Task: estimate the hybrid DFT (HSE06) result for an As vacancy near the Al2O3/Ga-terminated GaAs(001) interface (7.6 Å deep in GaAs, measured from interface 1 (upper cation-terminated (001) face of GaAs against Al2O3), 4 Ga neighbours) (remark: one site in one model).
Answer: total spin magnetic moment (q = 0) 1 Bohr magnetons, minimum Ga–Ga distance across the vacancy (q = 0) 2.89 Å and Hirshfeld spin population of the most spin-polarized atom, Ga, charge state 0 0.32 Bohr magnetons

Q: What does HSE06 + transition-state theory with r²SCAN prefactors give for Cl_i in a-In-Ga-Zn-O (In:Ga:Zn = 2:3:1) (averaged over sites) (remark: a learned potential made the glass; not checked against measurements; a lower hop is often missed; one hop doesn't show how mobile it is)?
A: The log10 of the Cl hopping rate in s⁻¹ over the lowest barrier, charge state -1, at 100 °C is -2.4, the log10 of the Cl hopping rate in s⁻¹ over the lowest barrier, charge state -1, at 250 °C is 2.0 and the log10 of the Cl hopping rate in s⁻¹ over the lowest barrier, charge state -1, at 400 °C is 4.4.

Q: What does PBE0-D3(BJ)/SMD//B3LYP-D4 with 12 explicit outer waters give for the displacement of one H2O from aqueous [Ce(H2O)8]³⁺ by SO3²⁻ to form [Ce(SO3)(H2O)7]⁺ (ligand, in any protonation state: sulfite) (remark: the same calculation in ωB97M-V/SMD missed its lab check; the method's mean absolute error on like measurements is 3.3 log units)?
A: The lg K for complex formation at 25 °C is 7.0.

Q: What does HSE06 (partly with r²SCAN force constants) + T-matrix and Boltzmann transport give for an Ir-for-Ge substitution in zinc-blende Ge0.5Si0.5 (modeled as ordered, uncharged defects at 1E20/cm³, 1 unpaired e⁻ each) (remark: the same calculation in r2SCAN missed its lab check; leaves out scattering by the defect's spin or reorientation; from a small supercell, whose images affect the defect strongly; the real, disordered material conducts heat much less well)?
A: The lattice contribution to thermal conductivity at room temperature including boundary scattering with L_b = 20 nm is 7.34 W/m-K, the lattice contribution to thermal conductivity at room temperature including boundary scattering with L_b = 100 nm is 13.5 W/m-K and the lattice contribution to thermal conductivity at room temperature including boundary scattering with L_b = 1000 nm is 19.1 W/m-K.

Q: What does LAK on r²SCAN geometries give for an O atom (of a hydroxyl; neighbours Zn at 2.01 Å (which has 5 O), In at 2.16 Å (6 O); H at 0.971 Å; 0.97 Å from the defect) at interstitial H (charge -1; as a hydroxyl; nearest metals Zn at 2.2 Å, In at 2.5 Å, Zn at 2.5 Å, Zn at 2.6 Å and Zn at 2.7 Å) in amorphous indium zinc oxide with an atomic In:Zn ratio of 1:2 (remark: such values missed their lab check; a learned potential made the glass; it may ionize in a larger cell; metals trap two of the electrons, and in HSE06 such forms are almost never as stable as charge +1; includes a lasting rearrangement of the glass)?
A: The C_Q (e²qQ/h) of ¹⁷O is -6.44 MHz and the electric field gradient asymmetry parameter is 0.46.

Q: What does DFT (r2SCAN) give for an O atom (bonded to 3 In and 1 Ga; 2.75 Å from the defect) at interstitial H (charge +1; as a hydroxyl; nearest metals In at 2.6 Å, Ga at 2.6 Å, Ga at 2.7 Å, In at 2.9 Å and In at 2.9 Å) in amorphous In-Ga oxide (In:Ga = 3:1) (remark: such values missed their lab check; a learned potential made the glass)?
A: The C_Q (e²qQ/h) of ¹⁷O is 2.86 MHz and the electric field gradient asymmetry parameter is 0.75.

Q: What does B3LYP-D4/C-PCM with 12 explicit outer waters give for aqueous [In(C5H8NO2)(H2O)4]²⁺ (octahedral, singlet, ligand bound by 1 amine N and 1 carboxyl O; ligand, in any protonation state: L-prolinate)?
A: The mean indium–carboxyl oxygen bond length is 2.176 Å, the average In–N(amine) bond length is 2.255 Å, the average In–O_w bond distance is 2.199 Å, the number of H-bonds donated to outer-shell waters is 7 and the count of accepted hydrogen bonds from outer-sphere water is 2.

Q: What does HSE06 on r²SCAN geometries give for interstitial copper at the 30° Shockley partial with an tellurium core in cadmium telluride (CdTe) (space group #216) (1/6⟨112⟩ Burgers vector, ⟨110⟩ line direction, (111) glide plane, lowest-energy core among those tried, defects 18.5 Å apart along the line) (remark: the same calculation in r2SCAN missed its lab check in Si; includes the potential of a charged line, which depends on the cell)?
A: The E_b to the dislocation (E_b > 0 attractive), E_F − E_VBM = 0.82 eV is 1.23 eV and the E_b to the dislocation (E_b > 0 attractive), E_F − E_VBM = 1.46 eV is 1.23 eV.

Q: What does harmonic transition-state theory on rev-vdW-DF2 give for the reaction MoO2(acac)2* → MoO2(CH3C(O)CC(CH3)O)(acac)* + H* on Mo(110) precovered with 24.0 B per nm² (1.75 nm² cell, acac: acetylacetonate) (remark: this method missed its lab check on clean surfaces' barriers; the barrier may be too high, as the path starts above the reactants' lowest state; the search may have missed a lower arrangement of the layer; may be too fast, as any rise to the separated fragments isn't counted)?
A: The log10 of the reactive sticking coefficient at 300 °C is 0.0.

Task: estimate the r²SCAN on HSE06 geometries result for a Pd-for-Zr substitution in monoclinic zirconium dioxide (-3 charge state, S = 1/2, symmetry close to C1).
Answer: total net spin on oxygen atoms 0.23 electrons, total net spin on palladium atoms 0.73 electrons and total net spin on zirconium atoms 0.04 electrons

Q: What does HSE06 ΔSCF on r²SCAN+rVV10 geometries give for a Cl atom (bonded to 2 In of the surface) of reacted TaCl5 (split into Cl4Ta (on In and O) and Cl (on In)) on pristine bixbyite-type In2O3(111) (0.56 nm⁻² coverage) (remark: its lab check passed, but had no case like this; other products may be lower)?
A: The Cl 2p3/2 binding energy (referenced to the vacuum level of the adsorbate-free surface, calibrated to one measured line) is 203.37 eV.

Q: What does DFT (r2SCAN) give for Ir interstitial in a-Sc2O3 (q = +3, average of the lowest-energy sites of the cells) (remark: a learned potential made the glass)?
A: The q_Bader(Ir) is 1.23 e and the total magnetic moment is 1 Bohr magnetons.

Task: estimate the PBEsol ΔSCF on HSE06 geometries result for an O atom (bonded to 3 Al at 1.72 to 1.88 Å; 1.8 Å from the defect's centre; 3.2 Å into the amorphous Al2O3 from the interface) at an O vacancy (charge +2; 2.0 Å into the amorphous Al2O3 from the interface) in a stack of a-ZrO2/a-Al2O3 stack (remark: atoms' shifts narrowly missed their lab check; one small model of the interface; includes a wider rearrangement of the stack; includes this model's interface dipole).
Answer: O 1s binding energy shift relative to the average inside the defect-free amorphous ZrO2 1.44 eV, initial-state component of the O 1s binding-energy shift, referenced to the average peak position inside the pristine a-ZrO2 0.26 eV and screening contribution to the O 1s binding-energy shift with respect to the average inside the a-ZrO2 without the defect 1.18 eV

Q: What does hybrid DFT (HSE06) give for substitutional Hg in germanium-I (at the measured lattice, charge -1, spin 1/2, about Cs symmetry, nucleus: Ge with 4 Ge at 2.44 to 2.45 Å, 3.94 Å from the atom with the most spin) (remark: probably depends on the cell's size; sensitive to the k-mesh; the isotropic part lacks core polarization)?
A: The smallest-magnitude principal value of the ⁷³Ge hyperfine tensor is -3.04 MHz, the ⁷³Ge A-tensor principal component (second largest in magnitude) is -3.11 MHz and the largest-magnitude principal value of the ⁷³Ge hyperfine tensor is -7.88 MHz.

Task: estimate the LAK on r²SCAN geometries result for a Zn atom (bonded to 4 O; 3.52 Å from the defect) at an O vacancy holding two H (charge +2; as one H on metal and a hydroxyl; the missing O was bonded to 4 Zn; nearest metals Zn at 1.9 Å, Zn at 2.0 Å, Zn at 2.2 Å, Zn at 2.4 Å and Zn at 2.7 Å) in amorphous indium zinc oxide with an atomic In:Zn ratio of 1:5 (remark: such values missed their lab check; a learned potential made the glass).
Answer: ⁶⁷Zn C_Q 18.2 MHz

Q: What does DD-PBE0 give for a single Cl-for-O substitution in an amorphous oxide with cation composition In:Ga:Zn = 1:1:4 (averaged over sites) (remark: a learned potential made the glass; not checked against measurements; the sites that gave a value needn't be typical)?
A: The Fermi level, counted upwards from the conduction band minimum, at which the ion takes two electrons and parts into a neutral O vacancy and a distant ion (charge +1) is -0.07 eV.

Q: What does rev-vdW-DF2 give for the band of the bend of OH bonded to Hf and In (the higher in wavenumber of 2 such; one mode per cell) at the reacting site after the step O-HfCl3* + H2O → O-HfCl2(OH)* + HCl (earlier: HfCl4 binds at O-H and loses Cl as HCl) on amorphous InGaZnO4 with 6.9 OH per nm² (1.2 nm² cell) (remark: not checked against measurements; one small patch, and a learned potential made the glass; other bonds also changed, which the equation doesn't show; the product may have lower forms)?
A: The I_IR per cell (E ⊥ surface) is 15 km/mol.

Task: estimate the PBEsol on HSE06 geometries result for a Hf-for-Al substitution neighboring an Al vacancy defect in α-aluminum oxide (charge -3, spin 1/2, about C1 symmetry, nucleus: Al with 6 O at 1.81 to 2.03 Å, 3.57 Å from the atom with the most spin) (remark: the isotropic part lacks core polarization).
Answer: a_iso(²⁷Al) 45.8 MHz and ²⁷Al anisotropic hyperfine constant b (A∥ = a + 2b) 1.04 MHz

Task: estimate the LAK on r²SCAN geometries result for an O atom (bonded to 1 Ga and 2 Zn; 3.70 Å from the defect) at interstitial H (charge -1; as H on metal; nearest metals Zn at 1.6 Å, Ga at 2.9 Å, Zn at 3.0 Å, Zn at 3.2 Å and Ga at 3.4 Å) in amorphous gallium zinc oxide with an atomic Ga:Zn ratio of 1:2 (remark: such values missed their lab check; a learned potential made the glass; usually not the lowest form at this charge).
Answer: C_Q (e²qQ/h) of ¹⁷O 5.05 MHz

Q: What does HSE06 on r²SCAN geometries give for a Ga atom (neighbours O at 1.81, 1.83, 1.85 and 1.87 Å; nearest metal Zn at 3.17 Å; 2.56 Å from the defect) at interstitial H (charge +1; as a hydroxyl; nearest metals Ga at 2.4 Å, Zn at 2.5 Å, Ga at 2.6 Å, Zn at 3.1 Å and Zn at 3.1 Å) in amorphous gallium zinc oxide with an atomic Ga:Zn ratio of 1:1 (remark: such values missed their lab check; a learned potential made the glass; includes a lasting rearrangement of the glass)?
A: The ⁷¹Ga C_Q is -14.1 MHz and the electric field gradient asymmetry parameter is 0.72.

Q: What does DFT (r2SCAN) give for substitutional Al neighboring substitutional S in diamond cubic silicon (charge-state-specific ground-state geometry)?
A: The lowest principal value of the defect elastic dipole, q = +1, Fermi energy at the valence-band maximum (expansion positive) is 1.7 eV, the median eigenvalue of P_ij for q = +1 and E_F = E_v (positive = lattice expansion) is 2.6 eV and the most positive principal value of the elastic dipole tensor for charge state +1, Fermi level pinned at the VBM (positive for an expansive defect) is 2.6 eV.

Q: What does optB88-vdW//rev-vdW-DF2 give for NiAl(100)-Al surface carrying an atomic P adlayer (lateral cell area: 1.0 nm²) (remark: not checked against measurements; lies above a mixture of thinner and denser layers in rev-vdW-DF2)?
A: The ΔE_f per adsorbate at 7.0 nm^-2 vs. PH3(g) and H2(g), mean is -1.17 eV and the ΔE_f per adsorbate at 8.0 nm^-2 vs. PH3(g) and H2(g), mean is -1.03 eV.

Task: estimate the r²SCAN+rVV10 result for migration of Cu atoms through the bulk ruthenium lattice (remark: the same calculation in r2SCAN missed its lab check).
Answer: relative energy of substitutional Cu, referenced to the most stable Cu state there 0.00 eV and energy of the Cu_Ru–v_Ru pair above the most favourable Cu configuration there 2.79 eV

Q: What does DFT (LDA) give for wurtzite Al0.75Sc0.25N co-doped with Mg (4.17% of cation sites) and Si (4.17% of cation sites) (fully relaxed, one Al32Sc12Si2Mg2N48 SQS, uniform switching through the layered hexagonal (P6_3/mmc) structure) (remark: not checked against measurements)?
A: The energy barrier to polarisation reversal, ΔE_b is 84.2 meV per formula unit, the reaction energy of polarization switching, E_final − E_initial, without dopant rearrangement is 8.3 meV per formula unit and the P_sp (half the switching charge along c) is 116.0 μC/cm2.